Calculated properties

Ti substituting for Si at the Σ3 (112)[1$\bar{1}$0] symmetric tilt boundary in fluorite CoSi$_{2}$, solute swapped for a Si atom 1.3 Å from the plane of the boundary, one per 1.04 nm² of boundary area; DFT-r2SCAN (remark: not checked against measurements); segregation energy from substitutional solution in the CoSi$_{2}$ bulk (negative when the solute is bound) -0.70 eV